GGA-PBEsol gives palladium at the Σ13 (431)[-111] symmetric tilt boundary of body-centered cubic Mo (solute coverage of one atom per 1.01 nm²) (remark: only its sign in r2SCAN was checked against measurements) a Rice-Wang change in work of separation per solute atom, solute at its most stable site on either fracture surface (negative if embrittling) of -0.76 eV.
r²SCAN gives Al substituting for Si at the coincidence interface of tetragonal WSi2(110) with Ta-terminated WC-type TaN(0001) (one solute atom per 0.71 nm², matched at 4:9 surface cells, rotated by 0.2°, TaN strained by 3.1% and 2.3%) (remark: this method missed its lab check; an idealized interface, with no sites tried inside the TaN; the host has moments that may be an artifact; the conductor would break within itself first) a ΔW_sep per solute atom (Rice-Wang), solute on the TaN fracture surface, negative for embrittlement of 0.96 eV and a solute-induced change in the work of separation per unit area, with the solute left on the TaN fracture surface of 0.22 J m-2.
RPBE gives Cr at the coincidence boundary between Ru (0001) and trigonal α-quartz SiO₂ (0001) terminated by O (area per solute 0.82 nm², supercell with 13:4 surface cells, rotation angle 13.9°, in-plane strains in SiO₂ of -0.9% and -0.9%) (remark: the same calculation in r2SCAN missed its lab check; an idealized interface, with no sites tried inside the SiO2; the fracture surfaces are metastable; the bare oxygen-rich face may have a lower form) a change in ideal work of separation per segregant atom, Rice-Wang thermodynamic model, segregant on the Ru fracture surface (negative if embrittling) of 0.68 eV.
r²SCAN gives Cu (fcc) sigma-3 (111)[1-10] symmetric tilt grain boundary containing Ar (solute coverage of one atom per 0.66 nm²) (remark: only its sign was checked against measurements) a Rice-Wang change in work of separation per solute atom, solute at its most stable site on either fracture surface (negative if embrittling) of -6.08 eV and a change in ideal work of separation per area, solute in its most stable free-surface site on either side of -1.47 J m-2.
RPBE gives La at the Mo/α-Al₂O₃ coincidence phase boundary, (110) plane of Mo against the Al-terminated (0001) plane of α-Al₂O₃ (area per solute 0.77 nm², supercell with 11:4 surface cells, rotation angle 7.1°, in-plane strains in Al₂O₃ of 2.4% and -3.9%) (remark: the same calculation in r2SCAN missed its lab check; an idealized interface, with no sites tried inside the Al2O3; the cell's two interfaces act on each other across the thin layer; a lower, rearranged form isn't counted) a change in ideal work of separation per segregant atom, Rice-Wang thermodynamic model, segregant on the Mo fracture surface (negative if embrittling) of -1.49 eV.
RPBE predicts that interstitial O at the coincidence interface of IrAl(110) with O-terminated α-quartz SiO2(0001) (area per solute 1.27 nm², supercell with 10:6 surface cells, rotation angle 0°, in-plane strains in SiO₂ of 1.4% and -0.6%) (remark: the same calculation in r2SCAN missed its lab check; an idealized interface, with no sites tried inside the SiO2; the partner has distorted; may depend strongly on the coverage; the conductor would break within itself first; the fracture surfaces are metastable; the bare oxygen-rich face may have a lower form) has a ΔW_sep per solute atom (Rice-Wang), solute on the IrAl fracture surface, negative for embrittlement of -1.95 eV.
RPBE predicts that Ge substituting for Al at the Σ5 (310)[001] symmetric tilt grain boundary in RhAl with the CsCl structure (solute coverage of one atom per 0.84 nm²) (remark: not checked against measurements) has a Rice-Wang change in work of separation per solute atom, solute at its most stable site on either fracture surface (negative if embrittling) of -0.95 eV.
GGA-PBEsol predicts that Ag→Al substitution (Ag in place of Al) at the Σ3 (111)[1-10] symmetric tilt GB in CsCl-structure IrAl (solute coverage of one atom per 0.62 nm²) (remark: not checked against measurements; the fracture surfaces are metastable) has a Rice-Wang change in work of separation per solute atom, solute at its most stable site on either fracture surface (negative if embrittling) of 0.09 eV.
RPBE gives Co substituting for Al at the coincidence interface of Al-terminated θ-CuAl2(001) with Ta-terminated WC-type TaN(0001) (one solute atom per 1.08 nm², matched at 3:15 surface cells, rotated by 15°, TaN strained by 0.1% and -3.7%) (remark: the same calculation in r2SCAN missed its lab check; an idealized interface, with no sites tried inside the TaN; a lower, rearranged form isn't counted; the conductor would break within itself first; the fracture surfaces are metastable) a ΔW_sep per solute atom (Rice-Wang), solute on the CuAl₂ fracture surface, negative for embrittlement of -1.16 eV.
RPBE gives magnesium segregated at the Mo(110)∥Ti(0001) coincidence interface (Γ = 1/1.05 atoms/nm², 15:14 interface supercell, twisted by 0.4°, Ti lattice strained 1.4% and -0.6%) (remark: the same calculation in r2SCAN missed its lab check; an idealized interface, with no sites tried inside the Ti; the partner has distorted; a lower, rearranged form isn't counted; the host has moments that may be an artifact) a change in ideal work of separation per segregant atom, Rice-Wang thermodynamic model, segregant on the Ti fracture surface (negative if embrittling) of -1.14 eV.
r²SCAN gives Ru on a grain-boundary Al site in L12 Al₃Sc (Σ11 symmetric tilt, plane (113), axis [1-10]) (solute coverage of one atom per 1.11 nm²) (remark: not checked against measurements) a Rice-Wang change in work of separation per solute atom, solute at its most stable site on either fracture surface (negative if embrittling) of 0.07 eV, a change in ideal work of separation per area, solute in its most stable free-surface site on either side of 0.01 J m-2 and a solute segregation energy to the free surface of Al₃Sc, substitutional bulk reference, most favourable site on either fracture surface (negative favours segregation) of 0.15 eV.
RPBE gives Mg at the Σ13 (510)[001] symmetric tilt grain boundary in fcc Al (solute coverage of one atom per 1.22 nm²) (remark: only its sign in r2SCAN was checked against measurements) a Rice-Wang embrittlement energy per solute atom, signed negative for embrittlers and positive for cohesion enhancers, solute not redistributed after cleavage of 0.26 eV.
rev-vdW-DF2 gives Sn at the coincidence interface of Ru(0001) with two sheets of graphene (one solute in every 0.82 nm², 13:16 surface cells coincident, 13.9° twist, graphene lattice strained by -1% and -1%) (remark: the same calculation in r2SCAN missed its lab check; an idealized interface, with no sites tried inside the graphene) a change in ideal work of separation per segregant atom, Rice-Wang thermodynamic model, segregant on the Ru fracture surface (negative if embrittling) of -0.90 eV.
r²SCAN predicts that B at the coincidence interface of Rh(111) with Ti(0001) (one solute atom per 1.00 nm², matched at 16:13 surface cells, rotated by 13.9°, Ti strained by 1.6% and 1.6%) (remark: this method missed its lab check; an idealized interface, with no sites tried inside the Ti; a lower structure may exist; a lower, rearranged form on a fracture surface isn't counted; the conductor would break within itself first) has a change in ideal work of separation per segregant atom, Rice-Wang thermodynamic model, segregant on the Rh fracture surface (negative if embrittling) of -0.10 eV and an areal change in interface separation energy caused by the solute, solute left on the Rh surface of -0.02 J m-2.
RPBE gives Cu substituting for Si at the coincidence interface of B20 CoSi(001) with Ta-terminated WC-type TaN(0001) (area per solute 1.54 nm², supercell with 8:21 surface cells, rotation angle 0°, in-plane strains in TaN of -0.5% and -1.5%) (remark: the same calculation in r2SCAN missed its lab check; an idealized interface, with no sites tried inside the TaN; the interface was relaxed in a higher electronic state; the host has moments that may be an artifact; the conductor would break within itself first) a ΔW_sep per solute atom (Rice-Wang), solute on the TaN fracture surface, negative for embrittlement of 1.00 eV.
r²SCAN predicts that Ar segregated at the Σ7 (21-30)[0001] symmetric tilt grain boundary in hcp Ru (solute coverage of one atom per 0.61 nm²) (remark: only its sign was checked against measurements; the host has moments that may be an artifact) has a Rice-Wang embrittlement energy per solute atom, signed negative for embrittlers and positive for cohesion enhancers, solute not redistributed after cleavage of -4.81 eV and a ΔW_sep per unit area, no solute redistribution after cleavage of -1.26 J m-2.